Calculated properties

amorphous SiO2 with 1.4 × 10¹⁴ free OH groups/cm², etch step (*O)3Si(OH) + HF(g) → (*O)2SiF(OH) + *OH (HF breaking the Si-O back bond), at the Si that starts bonded to O at 1.62, O at 1.63, O at 1.65 and O at 1.66 Å, whose 1.66 Å bond breaks, 1.45 nm² cell / HSE06-D3(BJ)//r²SCAN+rVV10 (remark: not checked against measurements; one patch of a glass that a learned potential made; one site of one small amorphous model; the surface is metastable, as it has a lower form) / adsorption energy before reaction (negative if bound) -0.43 eV